First-principles data

| formula | symmetry | functional | lattice mismatch strain on Si(111) (best symmetry-preserving match) [%] | minimum matching area on Si(111) within 2% lattice mismatch [Å²] | misfit strain ε on Si(111) (optimal simple match with symmetry preserved) [%] | strain ε at the optimal simple lattice match with Si(111) [%] |
|---|---|---|---|---|---|---|
| rhombohedral YZnPO | R-3m | r²SCAN | 0.0 | 13 | 0.0 | 0.0 |